## Na₅Zr₂F₁₃ (C2/m)
r2SCAN+rVV10 results
formation energy: -3.61 eV per atom

## NiAuIn4 (P4/mmm)
r2SCAN results
formation energy: -0.25 eV per atom